Calculated properties

single Cu adatom at an A-type step on Cu(111) with Ru in every other edge site; r²SCAN+rVV10 (remark: the added element's arrangement is assumed); energy change for attachment to the step from the lower terrace, relative to the terrace site -0.826 eV
a single Mo adatom at a close-packed step, with Ta in every second site of its edge, of Mo(110); RPBE (remark: the added element's arrangement is assumed); energy change for attachment to the step from the lower terrace, relative to the terrace site -0.606 eV
a single Rh adatom at an A step (with a square microfacet) of Ir(111); r²SCAN+rVV10; energy change for attachment to the step from the lower terrace, relative to the terrace site -1.493 eV
single Rh adatom at an A-type step on Rh(111) with Mg in every other edge site; RPBE (remark: the adatom is metastable, as it's lower once it enters or rearranges the surface; the added element's arrangement is assumed); energy change for attachment to the step from the lower terrace, relative to the terrace site -0.995 eV